Computed values

tetragonal InAlP2 (No. 115), biaxially strained by +0.8% in the (001) plane by DFT (PBE) -> frequency of the lowest Γ-point optical mode (negative values denote imaginary frequencies) 102.7 cm-1
tetragonal Sr2NbTiO6 (No. 87) by DFT (PBEsol) -> frequency of the lowest Γ-point optical mode (negative values denote imaginary frequencies) 21.81 cm-1